{"formula": "LaCdAg3Si2", "sg": "Amm2", "xc": "PBEsol", "formation energy per atom [eV atom⁻¹]": -0.4}